Computed values

Calculations on the Mo$_{\mathrm{Zr}}$ defect in monoclinic ZrO$_2$ (spin state with total moment 1 μB for defect charge +1 and 2 μB for defect charge 0) with DD-r²SCAN (remark: the host also self-traps holes; from an extrapolated curve; such barriers missed their lab check, and real ones can be far lower) yield a classical hole capture barrier at charge 0 from the configuration coordinate diagram of 1.16 eV. With DD-r²SCAN, we obtain for the Ga$_{\mathrm{N}}$ defect in wurtzite GaN (spin state with total moment 2 μB for defect charge +2 and 3 μB for defect charge +1) (remark: the carrier changes its orbital on the way; such barriers missed their lab check, and real ones can be far lower) a classical electron capture barrier at charge +2 from the configuration coordinate diagram of 0.81 eV, a Marcus barrier for electron capture in charge state +2 of 0.97 eV and a nonradiative hole capture barrier in the Marcus approximation, charge state +1 before capture of 0.13 eV. With r²SCAN, we obtain for the Ir$_{\mathrm{Si}}$ defect in 4H-SiC (at a hexagonal (h) Si lattice site, total spin moment 1 μB in the 0 charge state and 2 μB in the -1 charge state) (remark: from an extrapolated curve; such barriers missed their lab check, and real ones can be far lower) a classical electron capture barrier at charge 0 from the configuration coordinate diagram of 0.12 eV. With DD-r²SCAN, we obtain for C on O's site in beta-Ga2O3 (C2/m) (on the O site with 3 Ga neighbours at a mean 1.91 Å, net spin 0 μB at charge +2 and 1 μB at charge +1, in a metastable form at charge +1) (remark: one charge is never the lowest (negative U); the host also self-traps holes; such barriers missed their lab check, and real ones can be far lower) a classical hole capture barrier at charge +1 from the configuration coordinate diagram of 0.72 eV and a nonradiative hole capture barrier in the Marcus approximation, charge state +1 before capture of 0.71 eV. With HISS, we obtain for the Va$_{\mathrm{Hf}}$ defect in monoclinic HfO$_2$ (total magnetization (μB): 1 for q = -1, 0 for q = -2, metastable minimum for q = -1) (remark: one charge is never the lowest (negative U); the host also self-traps holes; from an extrapolated curve; such barriers missed their lab check, and real ones can be far lower) a classical hole capture barrier at charge -2 from the configuration coordinate diagram of 0.15 eV. Calculations on a vacancy of O in hexagonal La2O3 (P-3m1) (on the O site with 6 La neighbours at a mean 2.73 Å, net spin 0 μB at charge +2 and 1 μB at charge +1, in a metastable form at charge +2) with HISS (remark: from an extrapolated curve; such barriers missed their lab check, and real ones can be far lower) yield a classical electron capture barrier at charge +2 from the configuration coordinate diagram of 0.29 eV. Calculations on the Mo$_{\mathrm{In}}$ defect in c-In$_2$O$_3$ (on In bonded to 6 O at 2.19 Å on average, magnetization 0 μB per cell at charge +3 and 1 μB per cell at charge +2) with r²SCAN (remark: from an extrapolated curve; such barriers missed their lab check, and real ones can be far lower) yield a classical electron capture barrier at charge +3 from the configuration coordinate diagram of 0.00 eV and a Marcus barrier for electron capture in charge state +3 of 0.00 eV. Calculations on the Pt$_{\mathrm{Hf}}$ defect in ordered Hf$_{0.5}$Zr$_{0.5}$O$_2$ (Pc) (spin state with total moment 0 μB for defect charge 0 and 1 μB for defect charge -1) with HSE06 (remark: the host also self-traps holes; such barriers missed their lab check, and real ones can be far lower) yield a classical hole capture barrier at charge -1 from the configuration coordinate diagram of 0.64 eV and a nonradiative hole capture barrier in the Marcus approximation, charge state -1 before capture of 0.21 eV. With HSE06, we obtain for the O$_{\mathrm{i}}$ defect in alpha-quartz SiO$_2$ (total magnetization (μB): 1 for q = +1, 0 for q = 0, metastable minimum for q = +1) (remark: from an extrapolated curve; such barriers missed their lab check, and real ones can be far lower) a classical hole capture barrier at charge 0 from the configuration coordinate diagram of 0.05 eV and a nonradiative hole capture barrier in the Marcus approximation, charge state 0 before capture of 0.06 eV. Calculations on the Va$_{\mathrm{O}}$ defect in wurtzite ZnO (P6$_3$mc) (spin state with total moment 0 μB for defect charge +2 and 1 μB for defect charge +1) with HISS (remark: one charge is never the lowest (negative U); from an extrapolated curve; such barriers missed their lab check, and real ones can be far lower) yield a classical electron capture barrier at charge +2 from the configuration coordinate diagram of 0.00 eV, a Marcus barrier for electron capture in charge state +2 of 0.01 eV and a nonradiative hole capture barrier in the Marcus approximation, charge state +1 before capture of 0.41 eV. With DD-r²SCAN, we obtain for the Va$_{\mathrm{Si}}$ defect in Si-I (spin state with total moment 0 μB for defect charge +2 and 1 μB for defect charge +1) (remark: the carrier changes its orbital on the way; may be wrong, to judge by measurements; such barriers missed their lab check, and real ones can be far lower) a classical hole capture barrier at charge +1 from the configuration coordinate diagram of 0.01 eV and a nonradiative hole capture barrier in the Marcus approximation, charge state +1 before capture of 0.01 eV. Calculations on the As$_{\mathrm{Si}}$ defect in beta-Si$_3$N$_4$ (total magnetization (μB): 1 for q = 0, 0 for q = -1, metastable minimum for q = 0) with DD-r²SCAN (remark: it has rearranged away from the named sites; one charge is never the lowest (negative U); from an extrapolated curve; such barriers missed their lab check, and real ones can be far lower) yield a classical hole capture barrier at charge -1 from the configuration coordinate diagram of 0.64 eV. Calculations on Cr on Ga's site in zinc-blende GaAs (F-43m) (net spin 2 μB at charge +1 and 3 μB at charge 0) with DD-r²SCAN (remark: may be a broken-symmetry spin state; from an extrapolated curve; such barriers missed their lab check, and real ones can be far lower) yield a classical electron capture barrier at charge +1 from the configuration coordinate diagram of 1.71 eV. Calculations on the Ag$_{\mathrm{Ga}}$ defect in ZnGaInO$_4$ (P2/m) (no cation disorder, net spin moment per supercell 0 μB in charge state 0 and 1 μB in charge state -1) with HSE06 (remark: such barriers missed their lab check, and real ones can be far lower) yield a classical electron capture barrier at charge 0 from the configuration coordinate diagram of 0.06 eV, a Marcus barrier for electron capture in charge state 0 of 0.08 eV, a classical hole capture barrier at charge -1 from the configuration coordinate diagram of 0.15 eV and a nonradiative hole capture barrier in the Marcus approximation, charge state -1 before capture of 0.10 eV. Calculations on the Zn$_{\mathrm{Al}}$ defect in w-AlN (spin state with total moment 1 μB for defect charge 0 and 0 μB for defect charge -1) with HISS (remark: from an extrapolated curve; such barriers missed their lab check, and real ones can be far lower) yield a classical hole capture barrier at charge -1 from the configuration coordinate diagram of 0.12 eV. With DD-r²SCAN, we obtain for the Ir$_{\mathrm{Al}}$ defect in alpha-Al$_2$O$_3$ (R$\bar{3}$c) (spin state with total moment 2 μB for defect charge -2 and 1 μB for defect charge -3) (remark: one charge is never the lowest (negative U); the spin is unsure; one vibration describes it poorly; such barriers missed their lab check, and real ones can be far lower) a classical electron capture barrier at charge -2 from the configuration coordinate diagram of 0.44 eV. Calculations on the Fe$_{\mathrm{i}}$ defect in zinc-blende Si$_{0.5}$Ge$_{0.5}$ (F$\bar{4}$3m) (ordered-alloy cell, N↑ − N↓ equivalent to 3 μB with defect charge +1 and 2 μB with defect charge 0) with HISS (remark: such barriers missed their lab check, and real ones can be far lower) yield a classical electron capture barrier at charge +1 from the configuration coordinate diagram of 0.02 eV, a Marcus barrier for electron capture in charge state +1 of 0.02 eV and a nonradiative hole capture barrier in the Marcus approximation, charge state 0 before capture of 1.63 eV.